Computed values

amorphous Ga-Zn oxide (Ga:Zn = 1:2), Zn atom (with a share of the trapped electrons; neighbours O at 1.99, 2.04 and 2.06 Å; nearest metal Ga at 2.57 Å; 1.63 Å from the defect) at an O vacancy (charge 0; the missing O was bonded to 1 Ga and 2 Zn; nearest metals Ga at 1.5 Å, Zn at 1.6 Å, Zn at 2.0 Å, Ga at 3.1 Å and Zn at 3.6 Å) by LAK on r2SCAN geometries (remark: such values missed their lab check; a learned potential made the glass; the sign means little, as η is near 1) → ⁶⁷Zn C_Q -9.5 MHz, EFG asymmetry parameter η 0.86
free-standing HfO2 slab (parent phase: monoclinic P21/c, orientation: (110), cation layers: 8), adsorbate density 1 HCl/38 Å² on each face by r2SCAN on r2SCAN+rVV10 geometries (remark: not checked against measurements) → surface energy (mean of both faces, relative to the crystal and free HCl at 0 K) 0.6 J/m2, E_form from bulk monoclinic P21/c and free molecular HCl at 0 K 186.6 meV per cation, [E(slab + n HCl) − E(bare slab) − n E(HCl)]/n -2.438 eV
hydroxylated α-cristobalite SiO2(101) surface with a single-silanol density of 4.9 OH/nm², etch step (*O)3Si(OH) + H2O(g) + H2O(g) → (*O)2Si(OH)2 + *OH + H2O(g) (H2O breaking the Si-O back bond, with a second H2O as the proton's relay), 1.63 nm^2 surface supercell by ωB97M-V//r2SCAN+rVV10 with a CCSD(T) cluster correction (remark: not checked against measurements; a better way to the gas may need less) → reaction energy of the product desorption step 0.34 eV
InGaZnO4 in a low-density amorphous state at 4.75 g/cm³, In atom (bonded to 4 O; to 5 O without the defect; 2.51 Å from the defect) at an O vacancy holding one H (charge +1; as H on metal; the missing O was bonded to 2 In and 1 Zn; nearest metals In at 2.1 Å, Zn at 2.5 Å, In at 2.6 Å, Zn at 2.9 Å and Zn at 3.7 Å) by LAK on r2SCAN geometries (remark: such values missed their lab check, which had only other elements; a learned potential made the glass) → nuclear quadrupole interaction constant C_Q(¹¹⁵In) -326 MHz
unsupported (111) nanosheet comprising 5 cationic layers of orthorhombic Pca21-Hf0.5Zr0.5O2, polar axis c, Hf and Zr in alternate planes, in-plane lattice relaxed, with areas as cut, with 1 × (OH⁻ added on the positive face and H⁺ added on the negative face) per 45 Å² cell by r2SCAN+rVV10 (remark: not checked against measurements; sensitive to the arrangement of H) → vacuum level difference between the polar faces (positive minus negative) 0.11 eV, ionisation energy change ΔIE from the bare film (bulk band-edge reference, two-face average) -0.76 eV
isolated neutral N–Te atom pair, N → Te (at rest), vs. E_lab, classical scattering on the repulsive part of V(r), lowest state found by scalar-relativistic r2SCAN (remark: not checked against measurements) → stopping cross section due to elastic nuclear collisions at 111 eV 61.4 eV Å², stopping cross section due to elastic nuclear collisions at 333 eV 106 eV Å², stopping cross section due to elastic nuclear collisions at 1110 eV 169 eV Å², stopping cross section due to elastic nuclear collisions at 3329 eV 225 eV Å²
clean Ru(0001) surface, reaction Ru(tmm)(CO)3 → C7H5O3Ru* + H* (by C-H scission; Ru(tmm)(CO)3 = tricarbonyl(trimethylenemethane)ruthenium) at a full inhibitor layer of 2,2,6,6-tetramethyl-3,5-heptanedione (enol) (bound by Hthd → C11H19O2* + ½ H2; 1.9 per nm²), simulation cell cross-section 1.57 nm² by r2SCAN+rVV10 (remark: an unconfirmed saddle; the inhibitors move aside, over an unknown barrier) → reacting C···H separation at the transition state 1.56 Å, reacting H···Ru separation at the transition state 1.62 Å, reacting C···Ru separation at the transition state 2.09 Å
clean Mo(110) surface, recoil ejection of Mo from the surface, topmost Mo, 10-fold coordinated to Mo atoms of the surface, recoiling along the outward normal with an initial 8.041 eV, lateral cell area 0.84 nm², 0 K, single MD trajectory by r2SCAN molecular dynamics → potential energy gain after 14.4 fs 0.99 eV, potential energy gain after 26.79 fs 2.09 eV, potential energy gain after 43.26 fs 3.33 eV, potential energy gain after 62.05 fs 4.45 eV, potential energy gain after 80.08 fs 5.36 eV, potential energy gain after 105.96 fs 6.30 eV
diamond cubic silicon (space group Fd-3m), substitutional Au complexed with substitutional Al, charge +1, spin 1/2, about Cs symmetry, nucleus: Au with 3 Si at 2.42 to 2.45 Å and 1 Al at 2.56 Å, part of the defect, 2.42 Å from the atom with the most spin by r2SCAN on HSE06 geometries (remark: transition-metal guests' couplings missed their lab check) → ¹⁹⁷Au isotropic hyperfine coupling constant -41.1 MHz, b(¹⁹⁷Au) (A∥ = A_iso + 2b) 14.2 MHz
cluster of 5 Ru atoms on Pt(111), unreacted adsorbed state by RPBE (remark: the same calculation in r2SCAN+rVV10 missed its lab check) → energy of the heaped or upright form less the flat-lying form 0.11 eV
the reaction CH3C(O)CHC(CH2)O* → CH2C(O)CHC(CH2)O* + H* on Rh(211) by harmonic transition-state theory on rev-vdW-DF2 (remark: this method missed its lab check on barriers) → log10 kf(200 °C) in s⁻¹ 8.3, log10 kf(300 °C) in s⁻¹ 9.0, log10 kf(400 °C) in s⁻¹ 9.6, log10 of the site-normalized backward rate constant in s⁻¹ at unit coverages, 300 °C 6.4
amorphous InGaZnO_x (In/Ga/Zn molar ratio 5/1/3), Zn atom (bonded to 5 O at 1.96 to 2.35 Å), sample 2, generated by quenching, no defect introduced by r2SCAN with semicore states (remark: such values missed their lab check; a learned potential made the glass) → ⁶⁷Zn C_Q -13.8 MHz
reaction Al(C2H5)2(hfac)* → Al(C2H5)(hfac)* + C2H5* on Al-terminated θ-CuAl2(001), hfac: hexafluoroacetylacetonate by harmonic transition-state theory on RPBE//rev-vdW-DF2 (remark: the barrier may be too low, as DFT didn't follow the whole path) → log10 kf(200 °C) in s⁻¹ 7.0, log10 kf(300 °C) in s⁻¹ 8.0, log10 kf(400 °C) in s⁻¹ 8.7, log10 of the site-normalized backward rate constant in s⁻¹ at unit coverages, 300 °C 2.1, log10 of the reactive sticking probability at 300 °C -7.7
dissociative (e,2e) reaction of gas-phase ScI leading to I⁺ and atomic Sc by B2GP-PLYP-D3(BJ)//ωB97X-D3(BJ) (remark: not checked against measurements; includes a large, rough spin-orbit shift; a ground state's spin is unsure) → minimum energy thermochemically required for the reaction at 0 K 13.33 eV
W(110)/a-Al2O3/W(110) MIM structure with 6.2 added oxygen atoms per nm², added Al atom (bonded to 1 O at 1.95 Å and 8 W at 2.65 to 3.18 Å; in the electrode's outer plane) at Al on W's site (in the electrode's outer plane) in a stack by PBEsol ΔSCF on r2SCAN geometries (remark: atoms' shifts narrowly missed their lab check; one small model of the interface; the stack has a lower, rebuilt form; includes a wider rearrangement of the stack; the shift's zero is unsure by a few tenths of an eV; the frozen core made Al's shifts 12% off in test molecules) → Al 2p binding energy minus its average over sites 3 to 5.5 Å from the metal in amorphous Al2O3 without the defect -2.36 eV, initial-state Al 2p binding-energy shift with respect to the mean peak position 3–5.5 Å from the metal in amorphous Al2O3 without the defect -0.94 eV, final-state term of ΔEB(Al 2p) relative to the mean EB at 3–5.5 Å from the metal in defect-free amorphous Al2O3 -1.42 eV
amorphous Ga-Zn-O with Ga:Zn = 1:5, Zn atom (bonded to 4 O; 3.09 Å from the defect) at interstitial H (charge +1; as a hydroxyl; nearest metals Ga at 2.3 Å, Zn at 2.6 Å, Ga at 2.7 Å, Zn at 2.9 Å and Zn at 3.1 Å) by HSE06 on r2SCAN geometries (remark: such values missed their lab check; a learned potential made the glass) → ⁶⁷Zn C_Q -23.5 MHz
O vacancy in amorphous In–Zn–O with a cation ratio In:Zn of 1:2, realization no. 4 of the 156-atom cell by HISS + transition-state theory with r2SCAN prefactors (remark: a learned potential made the glass; not checked against measurements) → Ea(D) of the defect (q = +2, 100–400 °C) 1.07 eV, log10 of the diffusion pre-exponential factor D0 in cm²/s, charge state +2, 100 to 400 °C -2.8
(100) slab in vacuum with 12 cation layers cleaved from bulk rock-salt AlN (space group Fm-3m), before adsorption by r2SCAN on r2SCAN+rVV10 geometries (remark: not checked against measurements) → surface energy (mean of both faces) 1.5 J/m2, excess energy over wurtzite bulk (P63mc) 460.9 meV per cation, energy of the crystal that it was cut from relative to the bulk wurtzite (P63mc) phase 331.0 meV per cation, absolute difference in E_vac between the top and bottom surfaces 0.00 eV
model 2 of the a-SiO2/a-InGaZnO4 interface with a nearby oxygen vacancy, 5.4 Å into the amorphous SiO2 from interface 1, total charge 0, reaction: Si-Si + a free H atom → Si• + H-Si, or a bridge of H by HSE06 (remark: one path at one site in one model; not checked against measurements) → energy of the final state relative to the neutral site alone and a free H atom -0.86 eV
clean Mo(110) vs. amorphous SiO2 with 4.1 OH/nm², initial uptake of Mo(CO)6 after the inhibitor pyridine (100 Pa; a layer with a one-molecule gap in each cell wherever it stays), precursor gas at 10 Pa by transition-state theory on r2SCAN+rVV10 (no better than guessing on published processes) (remark: this method missed its lab check on sticking probabilities; first steps on ideal surfaces, not a film's selectivity; one patch of a glass that a learned potential made; the slab has a lower form; this approach missed its lab check on selectivity; uptake on Mo(110) is rough) → log10 of the uptake selectivity for Mo(110) over SiO2 (ratio of rates) at 150 °C 9.8, log10 of the uptake selectivity for Mo(110) over SiO2 (ratio of rates) at 250 °C 8.2, log10 of the uptake selectivity for Mo(110) over SiO2 (ratio of rates) at 350 °C 6.8
CH3CHNCH3 adspecies on the Al termination of RuAl(100) by rev-vdW-DF2 → smallest bond length between C of the adsorbate and Al of the surface 2.11 Å, smallest bond length between N of the adsorbate and Al of the surface 1.98 Å, length of the C–C bond in the adsorbed state 1.52 Å, longest C-N bond length in the adsorbate 1.52 Å
Σ83 (735)[11-2] symmetric tilt grain boundary in fluorite NiSi2 by PBEsol + Landauer transport (remark: the same calculation in r2SCAN missed its lab check on pure metals' clean boundaries) → ASR (area-specific resistance) 2.28 fΩ m², 1 − T̄ (T̄ = mean electron transmission probability) 57.7 %, Landauer conductance per unit cross-sectional area 0.2535 ×10¹⁵ S/m²
the aqueous equilibrium [MoO2(HPO4)(OH)(H2O)2]⁻ ⇌ [MoO2(PO4)(OH)(H2O)]²⁻ + H2O + H⁺, ligand, in any protonation state: phosphate by ωB97M-V/SMD//B3LYP-D4 with 12 explicit outer waters plus a DLPNO-CCSD(T) correction found without them (remark: the same calculation in ωB97M-V/SMD missed its lab check; the method's mean absolute error on like measurements is 1.9 log units) → pKa value at 25 °C 6.8
wurtzite ZnO doped with 16.7% Mg on the cation sites, (0001) film, in-plane biaxial strain +2%, a single quasi-random Zn40Mg8O48 configuration, best (lowest) unconstrained path found for reversing P in 48 f.u. by r2SCAN (remark: not checked against measurements) → activation barrier for ferroelectric switching 50.4 meV per formula unit